Computed values

1. θ-CuAl<sub>2</sub> (101)[010] STGB containing S substituted for Al, 1.08 solutes per nm² of boundary: DFT (r2SCAN) (remark: not checked against measurements; a lower structure of the clean boundary exists) segregation energy from the same sort of site in bulk CuAl2 (negative if bound) (most stable site) -0.46 eV